With DFT-HSE06, we obtain for ordered Ga0.8Al0.2As0.2Sb0.8 (010) in Cm (d_slab = 8.5 Å) a calculated smallest direct gap of 1.508 eV.

With DFT-PBEsol, we obtain for WCo2Pt in P4/mmm a density of states within about 0.4 eV of the Fermi level of 1.070 states/eV per atom.

Calculations on a neutral Sr vacancy in Sr2CaPt4Ga3 in P-4m2 (supercell size: 30 atoms) with DFT-PBEsol yield a density of states within about 0.4 eV of the Fermi level of 0.447 states/eV per atom.

With DFT-HSE06, we obtain for NiAuZn6 in P4/mmm a density of states within about 0.4 eV of the Fermi level of 0.229 states/eV per atom.

Calculations on Rb3AuSn4 in Pmmn with DFT-r2SCAN yield a volume of 39.8 Å³/atom.

Calculations on the (10-10) surface of Zr2Ge in P-62m (19.2 Å film) with DFT-HSE06 (remark: doubtful: it includes the strain energy of another functional's geometry) yield a surface energy of 2.04 J/m2.

Calculations on Sr2FeAuO6 (11-20) in R-3 (d_slab = 11.2 Å) with DFT-r2SCAN (remark: not the ground state) yield a magnetic moment of 0.40 μB/atom.

With HISS, we obtain for Pu2Ni2Sn (100) in P4/mbm (d_slab = 7.0 Å) (remark: not the ground state) a density of states within about 0.2 eV of the Fermi level of 0.367 states/eV per atom, a spin polarisation near the Fermi level of 43.29 % and a largest spin moment on one atom of 4.857 μB.

Calculations on Ti3Nb2Al2 in R-3m with PET-OMat-S (machine-learned potential) yield a volume of 17.2 Å³/atom.

Calculations on a neutral Ag vacancy (next to 6 Ag and 6 Pd) in Pd2Ag5 in P-1 (supercell size: 28 atoms) with DFT-r2SCAN yield a mean outward shift of the defect site's first shell of neighbours of -0.036 Å and a largest shift of a host atom of 0.086 Å.

With DFT-PBEsol, we obtain for a (110) surface slab of TiPt2Al (~8 Å thick, outermost Al replaced by Ga) a spin polarisation near the Fermi level of 8.78 %.

Calculations on a neutral Cd vacancy in ordered Mg0.25Cd0.125Zn0.625O in P3m1 (supercell size: 64 atoms) with DFT-r2SCAN (remark: doubtful: the moment doesn't fit the electron count, so bands are partly filled on this k-mesh) yield a calculated widest gap near the Fermi level of 0.715 eV and a calculated gap between filled and empty levels of 0.000 eV.

With HSEsol, we obtain for Pb3Sn2Se2Te3 (11-20) in R3m (d_slab = 4.4 Å) (remark: doubtful: it includes the strain energy of another functional's geometry) a surface energy of 0.23 J/m2.

With DFT-HSE06, we obtain for PtPd3 (11-20) in P-6m2 (d_slab = 5.5 Å) (remark: doubtful: it includes the strain energy of another functional's geometry) a surface energy of 1.68 J/m2.

Calculations on CrNi5 in P4/mmm with r2SCAN+rVV10 (remark: doubtful) yield a magnetic moment of 0.57 μB/atom.

With DFT-r2SCAN, we obtain for a neutral Mo vacancy in V2Mo in Fd-3m (supercell size: 24 atoms) a mean outward shift of the defect site's first shell of neighbours of -0.021 Å and a largest shift of a host atom of 0.077 Å.